Cl3 Hf1 I3 Rb2 (Fmm2) / r2SCAN+D3(BJ)-ATM (remark: doubtful: it includes the strain energy of another functional's geometry) / formation energy -1.97 eV per atom